Calculated properties

terbium manganese boride (Tb₂Mn₁₂B₇) (space group Pm) by DFT-PBE => a-axis lattice constant 8.993 Å, b lattice parameter 3.185 Å, lattice parameter c 8.998 Å, ∠(a, c) of the conventional cell 119.9 deg
antifluorite Mg₂Ge (space group Fm3̄m) by DFT-PBEsol => a-axis lattice constant 6.361 Å, volumetric mass density 3.129 g/cm³, average distance from each atom to its closest neighbor 2.754 Å [experiment: a = 6.38 Å (antifluorite, 298 K), density = 3.09 g/cm³ (cubic)]